DFT results

1. Al5Mg3 (#164), ISPIN = 1: r2SCAN formation energy 0.03 eV/atom
2. BeCu2GeSe4 (#121): r2SCAN+rVV10 formation energy -0.42 eV/atom
3. SnCu3Pd6 (#11): r2SCAN formation energy -0.23 eV/atom
4. La3AlGe (Pmc21): r2SCAN formation energy -0.60 eV/atom
5. Y4Ga2O (I4/mmm): r2SCAN formation energy -1.32 eV/atom
6. LiCo3Ga4 (Pmmm): r2SCAN formation energy -0.18 eV/atom
7. Al8NiSc2 (#123): r2SCAN formation energy -0.50 eV/atom
8. Nb10C7 (C2/m): r2SCAN formation energy -0.62 eV/atom
9. Ti4Ta2C5 (C2/m): r2SCAN formation energy -0.96 eV/atom
10. WBaN3 (#14): r2SCAN formation energy -0.79 eV/atom
11. Zr2GeTe (#160): r2SCAN formation energy -0.97 eV/atom
12. Zn2CaAs2 (#164): r2SCAN formation energy -0.81 eV/atom
13. Sn3Ni8Mn5 (#221): r2SCAN formation energy -0.23 eV/atom
14. SrPtGa (P213): r2SCAN formation energy -0.92 eV/atom
15. SnTa (#198): r2SCAN formation energy 0.05 eV/atom
16. SnAlTi6 (#187): r2SCAN formation energy -0.30 eV/atom
17. hexagonal Ti5Si3: r2SCAN formation energy -0.80 eV/atom; vs experiment: formation enthalpy -579.8 kJ/mol (298 K)
18. Sc2ZrTe4 (C2/m): r2SCAN+rVV10 formation energy -1.31 eV/atom
19. L12 Ni3Si: r2SCAN formation energy -0.44 eV/atom; vs experiment: formation enthalpy -149 kJ/mol (298 K)
20. TaSc3N4 (#65): r2SCAN formation energy -2.00 eV/atom
21. Ba2MgGe2O7 (P-421m): r2SCAN formation energy -2.60 eV/atom
22. Fe3Rh2Ga3 (R3m): r2SCAN formation energy -0.30 eV/atom
23. Y3Zr2N4 (P-3m1): r2SCAN+rVV10 formation energy -1.80 eV/atom
24. Ru2MgSi (#63): r2SCAN formation energy -0.41 eV/atom